Formula	Symmetry	Method	Result	measured
Mg2Co2O(OH)7	#1	DFT (r2SCAN)	volumetric mass density 3.44 g/cc; decomposition energy (negative if stable) 39 meV per atom; E_coh 4.24 eV atom⁻¹	-
Sr2CrN3	#2	DFT-PBE	volumetric mass density 4.71 g/cc; decomposition energy (negative if stable) -31 meV per atom; E_coh 4.79 eV atom⁻¹	-
IrTe6Cl3	R-3c	r2SCAN+rVV10	volumetric mass density 6.06 g/cc; decomposition energy (negative if stable) -18 meV per atom; E_coh 3.11 eV atom⁻¹	-
Ni3Ga7	#229	DFT-PBE	volumetric mass density 7.23 g/cc; decomposition energy (negative if stable) -18 meV per atom; E_coh 3.59 eV atom⁻¹; DOS(EF) 0.23 per eV per atom	-
platinum monoboride	#187	DFT-PBE	volumetric mass density 14.50 g/cc; E_coh 5.81 eV atom⁻¹; DOS(EF) 0.35 per eV per atom	PtB (hexagonal, P63/mmc): density = 17.25 g/cm³ (theoretical density)
Y2NiOs3	#194	DFT (r2SCAN)	volumetric mass density 12.91 g/cc; decomposition energy (negative if stable) 22 meV per atom; E_coh 6.55 eV atom⁻¹; DOS(EF) 0.49 per eV per atom	-
AcIr2Be2	#70	DFT-PBE	volumetric mass density 11.87 g/cc; E_coh 5.74 eV atom⁻¹; DOS(EF) 0.38 per eV per atom	-
NaAg3Te2	P321	r2SCAN+rVV10	volumetric mass density 6.26 g/cc; E_coh 2.90 eV atom⁻¹	-